Computed values

adsorbed AlCl2 on Ru(0001)
functional: RPBE//rev-vdW-DF2
remark: the same calculation in rev-vdW-DF2 missed its lab check; some starts fell apart, so it may be short-lived
formation energy (against Al(s), HCl(g) and H2(g)): -3.14 eV